Computed values

[GGA-PBEsol] YIn2N3 (space group P-3m1): calculated minimum direct energy gap = 0.992 eV
[SCAN] KBiHf2O6 (space group Pmm2), uniaxial [010] strain of -1.5% (remark: doubtful): hole effective mass (harmonic mean over directions) = 1.701 mₑ
[PBE+U] Bi2Fe4O9 (space group P2_1/c): a-axis length = 6.138 Å, unit-cell parameter b = 8.585 Å, c = 8.103 Å, β (conventional cell) = 90.20 °
[MACE-MPA-0 (machine-learned potential)] K2TaSbO6 (space group P4/mmm): bulk modulus B = 157 GPa
[r²SCAN] Y-124 (Y-124): density of states within about 0.4 eV of the Fermi energy = 0.222 states/eV per atom
[GGA-PBEsol] Ga3As2Sb (space group P3m1), +2.25% shear, axes [11-20] and [1-100]: average distance from each atom to its closest neighbor = 2.477 Å, minimum distance from Ga to its nearest neighbors = 2.444 Å, largest Ga–ligand distance in the first coordination shell = 2.642 Å
[GGA-PBE] Y2Ni12P7 (space group P-6): a-axis length = 9.028 Å, c = 3.684 Å
[DFT-LDA] Ce2SnS5 (space group Pbam), biaxially strained by +0.5% in the (100) plane: average volume per atom = 20.4 Å³ per atom
[r2SCAN+rVV10] MnFeNi6 (space group Cmmm), biaxially strained by +1.5% in the (001) plane: net spin moment = 1.35 μ_B/atom
[r²SCAN] Sc3GaC (space group Pm-3m): average volume per atom = 17.9 Å³ per atom
[optB88-vdW] sodium tantalate (space group R3c): calculated energy gap = 2.82 eV [measured: NaTaO3 (perovskite): band gap 4.0 eV (approximate value)]
[PBE+D3(BJ)] TiPt2Se6 (space group P-3m1), biaxially strained by +1.2% in the (0001) plane: out-of-plane strain ε⊥ for the (0001) orientation = -1.248 %
[DFT-LDA] TaSi3Ge4 (space group P-43m): enthalpy of formation = 0.43 eV atom⁻¹
[DFT-LDA] TaNbAl6 (space group C2/m), at 4 GPa: density of states within about 0.2 eV of the Fermi energy = 0.130 states/eV per atom
[SevenNet-l3i5 (machine-learned potential)] PtCoGeSi (space group Pm): bulk modulus B = 155 GPa
[GGA-PBE] WC-type chromium monocarbide, biaxially strained by -2% in the (0001) plane: lowest zone-center optical phonon frequency (negative if imaginary) = 568.4 1/cm